Compound & Functional & Energy from the start [eV] \\
\hline
Si: silicon with 2 B added and 3 Si removed, structure 1c20d2 & r²SCAN & -0.60 \\
HfO2: polar orthorhombic HfO2 with 1 N and 3 H added, and 1 O removed, in charge state −1, structure b73cf9 & PBEsol & -0.51 \\